DFT results

With optB88-vdW, we obtain for a Mg₂RuGa(101̄0) slab (P6₃/mmc, No. 194) (thickness t = 11.2 Å) a density of states within about 0.2 eV of the Fermi level of 0.626 states/eV per atom. With DFT (PBEsol), we obtain for Nb₃V₅ (Cmmm, No. 65) a density of states within about 0.2 eV of the Fermi level of 1.368 states/eV per atom.